According to DFT-PBEsol, Au in Fm-3m (-1.5% biaxial strain in the (111) plane) (remark: doubtful) has a strain energy Es of 3.724 meV/atom. At the PBEsol+D3(BJ) level, monoclinic AuPS2 in Cm (uniaxially strained by +0.8% along [001]) shows a strain energy Es of 0.167 meV/atom and a uniaxial stress (+ tensile, − compressive) of 0.367 GPa. At the DFT (LDA) level, rhombohedral MgSnBr6 in R-3 (ε_biax = +1.5% in the (0001) plane) shows a strain energy Es of 1.460 meV/atom and a ⟨σ∥⟩ (tension positive) of 0.640 GPa. At the rigid-ion Morse (force field) level, rhombohedral nickel stannate in R-3 (uniaxially strained by -1.5% along [11-20]) shows a strain energy Es of 1.772 meV/atom and a uniaxial stress (+ tensile, − compressive) of -3.366 GPa. At the hybrid DFT (HSE06) level, monoclinic In3GaPSb3 in Pm ([001]–[010] shear strain: +1.5%) shows a strain energy Es of 0.699 meV/atom and a shear stress σs of 0.446 GPa. According to DFT (r2SCAN), tetragonal Ba3In2O6 in I4/mmm (uniaxially strained by +2% along [110]) has a strain energy Es of 3.516 meV/atom and a uniaxial stress (+ tensile, − compressive) of 3.223 GPa. At the SevenNet-l3i5+D3(BJ) (machine-learned potential) level, rhombohedral Hg2Zn3Se4Te in R3m (ε_biax = +0.5% in the (0001) plane) shows a strain energy Es of 0.357 meV/atom and a ⟨σ∥⟩ (tension positive) of 0.427 GPa. According to DFT-PBEsol, CaCdZn2S4 in Amm2 (+1.5% uniaxial strain along [100]) has a strain energy Es of 0.947 meV/atom and a uniaxial stress (+ tensile, − compressive) of 0.873 GPa. At the DFT-PBEsol level, ilmenite-type ZnGeO3 in R-3 (+1.2% biaxial strain in the (0001) plane) shows a strain energy Es of 3.853 meV/atom and a ⟨σ∥⟩ (tension positive) of 5.126 GPa. At the DFT-PBEsol level, monoclinic Sr3Ca5As4 in C2 ([010]–[001] shear strain: +3.38%) shows a strain energy Es of 2.084 meV/atom and a shear stress σs of 0.720 GPa. At the DFT-PBEsol level, monoclinic InAl3Ga3P4Sb3 in Cm (ε_biax = +3% in the (001) plane) shows a strain energy Es of 15.28 meV/atom and a ⟨σ∥⟩ (tension positive) of 3.261 GPa. At the DFT-PBEsol level, cubic RbGaH4 in F-43m ((111)-plane biaxial strain: +1%, cell clamped out of plane) shows a strain energy Es of 0.247 meV/atom and a ⟨σ∥⟩ (tension positive) of 0.227 GPa. At the DFT (LDA) level, GaS in R-3m (+2.25% shear strain between [1-100] and [0001]) shows a strain energy Es of 0.357 meV/atom and a shear stress σs of 0.235 GPa. At the GFN1-xTB (tight binding) level, tetragonal Pb4SeTe3 in P4/mmm (ε_biax = -1.5% in the (110) plane) shows a strain energy Es of 12.52 meV/atom and a ⟨σ∥⟩ (tension positive) of -4.780 GPa. According to DFT-PBEsol, rhombohedral In3Ga2P3Sb2 in R3m (uniaxially strained by +1% along [1-100]) has a strain energy Es of 0.628 meV/atom and a uniaxial stress (+ tensile, − compressive) of 0.759 GPa. At the MACE-MPA-0 (machine-learned potential) level, rhombohedral VMoF6 in R-3 (uniaxially strained by +0.75% along [11-20]) shows a strain energy Es of 0.109 meV/atom and a uniaxial stress (+ tensile, − compressive) of 0.330 GPa. According to PET-MAD-S 1.6 (machine-learned potential), monoclinic CdHgS2 in C2 (ε_biax = -1.2% in the (010) plane) has a strain energy Es of 1.531 meV/atom and a ⟨σ∥⟩ (tension positive) of -0.904 GPa. At the DFT (r2SCAN) level, trigonal In2AlP2As in P3m1 (ε_biax = +0.5% in the (0001) plane) shows a strain energy Es of 0.573 meV/atom and a ⟨σ∥⟩ (tension positive) of 0.758 GPa. At the DFT (r2SCAN) level, hexagonal LiO in P63/mmc (+3% shear strain between [0001] and [11-20]) shows a strain energy Es of 0.927 meV/atom and a shear stress σs of 1.244 GPa. At the PET-OMAD-S+D3(BJ) (machine-learned potential) level, trigonal MgHg2Zn3Te6 in P3m1 (uniaxially strained by -3.6% along [0001]) shows a strain energy Es of 8.380 meV/atom and a uniaxial stress (+ tensile, − compressive) of -2.462 GPa. According to DFT-PBEsol, rock-salt magnesium selenide in Fm-3m (uniaxially strained by -1.5% along [111]) has a strain energy Es of 1.548 meV/atom and a uniaxial stress (+ tensile, − compressive) of -1.592 GPa. At the DFT-PBEsol level, tetragonal Sc3InN4 in P4/mmm (uniaxially strained by +1% along [001]) shows a strain energy Es of 1.002 meV/atom and a uniaxial stress (+ tensile, − compressive) of 2.797 GPa. According to DFT-PBEsol, tetragonal silica in I-42d (+3% axial strain along [110] at fixed cross-section) has a strain energy Es of 2.211 meV/atom and a uniaxial stress (+ tensile, − compressive) of 1.563 GPa. According to DFT-PBEsol, LiNbO3-type zinc metatitanate (ε_biax = +3% in the (0001) plane) has a strain energy Es of 20.95 meV/atom and a ⟨σ∥⟩ (tension positive) of 10.72 GPa.